First-principles data

r²SCAN+rVV10 run on a single Au adatom on Al(111) under 3% of biaxial tension (remark: this method missed its lab check on metal adatoms) finished: adsorption energy from the free atom (negative if bound) = -3.870 eV
HSE06+D3(BJ)//r²SCAN+rVV10 run on single Bi atom adsorbed on clean InAs(110) (remark: the same calculation in r2SCAN+rVV10 missed its lab check on metal adatoms) finished: adsorption energy from the free atom (negative if bound) = -1.943 eV
RPBE run on single In adatom on the Os(0001) surface (remark: the same calculation in r2SCAN+rVV10 missed its lab check on metal adatoms) finished: adsorption energy from the free atom (negative if bound) = -2.700 eV
DFT (PBEsol) run on single O adatom on the Hf(0001) surface (remark: not checked against measurements) finished: adsorption energy from the free atom (negative if bound) = -9.452 eV
DFT (PBEsol) run on single Zr adatom on monolayer h-BN (remark: the same calculation in r2SCAN+rVV10 missed its lab check on metal adatoms; a closer site of lower spin may have been missed) finished: adsorption energy from the free atom (negative if bound) = -1.370 eV
DFT (PBEsol) run on single Co atom adsorbed on the Au(111) surface at a biaxial tensile strain of 1.5% (remark: the same calculation in r2SCAN+rVV10 missed its lab check on metal adatoms) finished: adsorption energy from the free atom (negative if bound) = -3.391 eV
DFT (PBEsol) run on single Bi atom adsorbed on clean AlN(10-10) (remark: the same calculation in r2SCAN+rVV10 missed its lab check on metal adatoms) finished: adsorption energy from the free atom (negative if bound) = -2.199 eV
r²SCAN+rVV10 run on single Zr adatom on the Pd(100) surface (remark: this method missed its lab check on metal adatoms; the slab's magnetism may be an artefact) finished: adsorption energy from the free atom (negative if bound) = -8.011 eV
DFT (PBEsol) run on single Co adatom on the Mo_0.75Mn_0.25 top layer of Mo(110) (remark: the same calculation in r2SCAN+rVV10 missed its lab check on metal adatoms; the added element's arrangement is assumed) finished: adsorption energy from the free atom (negative if bound) = -5.254 eV
r²SCAN+rVV10 run on a single Cu adatom on bare anatase TiO2(101) (remark: this method missed its lab check on metal adatoms) finished: adsorption energy from the free atom (negative if bound) = -2.545 eV
DFT (PBEsol) run on one hydrogen atom adsorbed on a 1T-phase PtSe2 monolayer (remark: not checked against measurements) finished: adsorption energy from the free atom (negative if bound) = -1.442 eV
r²SCAN+rVV10 run on one sulfur atom adsorbed on a 1T-phase PtS2 monolayer (remark: not checked against measurements) finished: adsorption energy from the free atom (negative if bound) = -2.371 eV
r²SCAN+rVV10 run on single Cl adatom on the Rh(110) surface (remark: not checked against measurements; the slab's magnetism may be an artefact) finished: adsorption energy from the free atom (negative if bound) = -3.789 eV
DFT (PBEsol) run on single Ti atom adsorbed on the Cu(111) surface at a biaxial tensile strain of 3% (remark: the same calculation in r2SCAN+rVV10 missed its lab check on metal adatoms) finished: adsorption energy from the free atom (negative if bound) = -3.823 eV
rev-vdW-DF2 run on single Ir adatom on bare α-quartz SiO2(0001), closed by siloxane bridges (remark: the same calculation in r2SCAN+rVV10 missed its lab check on metal adatoms) finished: adsorption energy from the free atom (negative if bound) = -1.141 eV
rev-vdW-DF2 run on isolated Al adatom on clean m-HfO2(-111) (remark: the same calculation in r2SCAN+rVV10 missed its lab check on metal adatoms) finished: adsorption energy from the free atom (negative if bound) = -2.214 eV
RPBE run on single Co atom adsorbed on the Pt(111) surface at a biaxial tensile strain of 1.5% (remark: the same calculation in r2SCAN+rVV10 missed its lab check on metal adatoms; the program warned about an electronic state) finished: adsorption energy from the free atom (negative if bound) = -3.528 eV
rev-vdW-DF2 run on lone manganese adatom on bare cubic-phase TaN(100) with a distorted structure (remark: the same calculation in r2SCAN+rVV10 missed its lab check on metal adatoms; a soft, vacancy-free slab, unlike the real crystal) finished: adsorption energy from the free atom (negative if bound) = -2.183 eV
r²SCAN+rVV10 run on single Fe atom adsorbed on clean RuAl(110) (remark: this method missed its lab check on metal adatoms; the program warned about an electronic state; the slab's magnetism may be an artefact) finished: adsorption energy from the free atom (negative if bound) = -4.162 eV
r²SCAN+rVV10 run on one Sn adatom on O/TiN(111) (θ_O = 1 ML, O on the sites of the next N layer) (remark: this method missed its lab check on metal adatoms; an idealized termination) finished: adsorption energy from the free atom (negative if bound) = -2.983 eV
r²SCAN+rVV10 run on single Al atom adsorbed on the W(110) surface at a biaxial tensile strain of 3% (remark: this method missed its lab check on metal adatoms) finished: adsorption energy from the free atom (negative if bound) = -4.525 eV
rev-vdW-DF2 run on a single Zn adatom on Si(100)-(2×1), with one Cl on each dimer atom (remark: the same calculation in r2SCAN+rVV10 missed its lab check on metal adatoms) finished: adsorption energy from the free atom (negative if bound) = -0.184 eV
RPBE run on single Sb adatom on the Mg(0001) surface (remark: not checked against measurements) finished: adsorption energy from the free atom (negative if bound) = -2.701 eV
HSE06+D3(BJ)//r²SCAN+rVV10 run on single Ir adatom on 1L-MoTe2 (remark: the same calculation in r2SCAN+rVV10 missed its lab check on metal adatoms) finished: adsorption energy from the free atom (negative if bound) = -3.416 eV
RPBE run on single B adatom on the Ir(100) surface (remark: not checked against measurements) finished: adsorption energy from the free atom (negative if bound) = -7.252 eV
HSE06+D3(BJ)//r²SCAN+rVV10 run on a single W adatom on monolayer 1T-HfSe2 (remark: the same calculation in r2SCAN+rVV10 missed its lab check on metal adatoms) finished: adsorption energy from the free atom (negative if bound) = -4.235 eV
DFT (PBEsol) run on single Os adatom on the Ti(0001) surface (remark: the same calculation in r2SCAN+rVV10 missed its lab check on metal adatoms; the program warned about an electronic state) finished: adsorption energy from the free atom (negative if bound) = -9.066 eV
r²SCAN+rVV10 run on Sb/β-Mo2N(001) (single adatom, clean surface) (remark: not checked against measurements; the slab's magnetism may be an artefact) finished: adsorption energy from the free atom (negative if bound) = -4.722 eV
rev-vdW-DF2 run on isolated Sb adatom on the clean (010) surface of NiSi (space group Pnma, shortest axis b) (remark: not checked against measurements; probably depends on the cell's size; the thin slab distorts; the surface is metastable, as it has a lower form) finished: adsorption energy from the free atom (negative if bound) = -3.832 eV
rev-vdW-DF2 run on single N atom adsorbed on clean TiC(100) (remark: not checked against measurements) finished: adsorption energy from the free atom (negative if bound) = -5.474 eV
rev-vdW-DF2 run on a single Cl adatom on monolayer 1T-ZrS2 (remark: not checked against measurements) finished: adsorption energy from the free atom (negative if bound) = -1.174 eV
r²SCAN+rVV10 run on single Ge adatom on Ge(100)-(2×1), with one H on each dimer atom (remark: not checked against measurements) finished: adsorption energy from the free atom (negative if bound) = -2.675 eV